DFT results

NaMg2AlSe4 in I-42m, (100) facet, film thickness 12.6 Å by BLYP+D3 → theoretical band gap Eg 1.70 eV
CaMgIn in P4/nmm, Zn_Mg, 1/16 substitution by r²SCAN → near-Fermi-level density of states (DOS, window half-width ≈ 0.4 eV) 0.476 states/eV per atom
Li3AlGa2O6 in C2/m, neutral Li vacancy (site 2 of 2), 36-atom cell, from the pure elements by HSE (remark: doubtful: it includes the strain energy of another functional's geometry) → defect formation enthalpy ΔHf 5.83 eV
La5AgZn4, (110)-oriented slab, ~8 Å thick, outermost Ag replaced by Cu by r²SCAN → near-Fermi-level density of states (DOS, window half-width ≈ 0.2 eV) 0.869 states/eV per atom
CaHf3N4 in P6_3/mmc, Nb_Ca, 1/6 substitution by r2SCAN+SOC → near-Fermi-level density of states (DOS, window half-width ≈ 0.4 eV) 0.240 states/eV per atom
HfAgZn in P-6m2, (11-20) facet, film thickness 9.0 Å by HSE → work function Φ 4.46 eV
PtPd3Ag2, (001)-oriented slab, thickness ≈ 8 Å, indices referred to the ordered cell, Cd substituted for the outermost Ag by HSE → near-Fermi-level density of states (DOS, window half-width ≈ 0.2 eV) 0.532 states/eV per atom
Sc4CuC2Sb in P-6m2, neutral C vacancy, 32-atom cell by r2SCAN+SOC → near-Fermi-level density of states (DOS, window half-width ≈ 0.4 eV) 0.573 states/eV per atom
Sc4Au3In in R-3m by PET-MAD-S 1.6 (machine-learned potential) → bulk modulus B0 96 GPa
Mg4Y5Ag in P4/mmm, La substituting for Y (site 3 of 3), 1 in 20 by r2SCAN+SOC → near-Fermi-level density of states (DOS, window half-width ≈ 0.4 eV) 0.931 states/eV per atom
V6MoFe in Pm-3, Va_Fe^0, 32 atoms per supercell by r²SCAN → near-Fermi-level density of states (DOS, window half-width ≈ 0.4 eV) 1.144 states/eV per atom
CrPd4 in I4/m, (110) surface, 8.6 Å film by HSE (remark: not the ground state) → theoretical band gap Eg 0.00 eV